First-principles data

DFT (PBEsol) predicts that Mg$_{2}$Hg$_{2}$OF$_{6}$ (space group #59) has a CBM effective mass of 0.56 mₑ.
DFT (PBE) predicts that MnO2 (space group P42nm) (at 12 GPa) has a CBM effective mass of 1.35 mₑ.
DFT-LDA gives ottemannite Sn$_{2}$S$_{3}$ (space group #62) (remark: doubtful) a CBM effective mass of 0.53 mₑ.
DFT-LDA gives ordered Sn$_{0.25}$Ge$_{0.75}$S$_{0.25}$Se$_{0.75}$ (space group #6) (at 2 GPa) a CBM effective mass of 0.19 mₑ.
PBEsol+D3(BJ) gives AgBr (space group F-43m) a CBM effective mass of 0.16 mₑ. When AgBr (Fm-3m) is measured, the electron mass is 0.287 m_e.
DFT (PBEsol) gives ZrSi$_{3}$O$_{8}$ (space group #42) (+3% biaxial strain in the (100) plane, other dimensions held) a CBM effective mass of 0.85 mₑ.
LAK predicts that strontium hafnium lead oxide (Sr$_{2}$HfPbO$_{6}$) (space group #123) has a CBM effective mass of 0.23 mₑ.
DFT-LDA gives tin bromide (SnBr$_{4}$) (space group #14) (+2.25% shear strain between [010] and [001]) a CBM effective mass of 0.52 mₑ.
DFT-LDA gives lithium gallium oxide (LiGaO$_{2}$) (space group #123) (+0.8% uniaxial strain along [001]) a CBM effective mass of 0.20 mₑ.
GLLB-SC predicts that gallium aluminum antimonide (Ga$_{2}$AlSb$_{3}$) (space group #156) has a CBM effective mass of 0.04 mₑ.
DFT (PBE) gives 8H-ZnS (+1.6% biaxial strain in the (0001) plane, other dimensions held) a CBM effective mass of 0.16 mₑ. In experiments on unstrained ZnS (phase not stated), the electron mass is 0.28 m_e (at Γ).
rSCAN gives SnGeSi4N8 (space group R3m) a CBM effective mass of 0.30 mₑ.
DFT (r2SCAN) gives KH$_{2}$PO$_{3}$Te (space group #8) (+2.4% uniaxial strain along [010]) a CBM effective mass of 0.66 mₑ.
revPBE+D3(BJ) gives lonsdaleite (C) (space group #194) (-0.8% biaxial strain in the (0001) plane) a CBM effective mass of 0.35 mₑ. In the lab, unstrained C (diamond, Fd-3m) shows an electron mass of 0.386 m_e (single crystal, conductivity, time-resolved cyclotron resonance).
WC gives a sheet of zirconium tin sulfide (ZrSnS$_{4}$) (remark: doubtful: the gap is so narrow that the bands may be inverted) a CBM effective mass of 0.37 mₑ.
DFT (PBEsol) gives lithium vanadium fluoride (LiVF$_{3}$) (space group #148) (remark: doubtful) a CBM effective mass of 4.87 mₑ.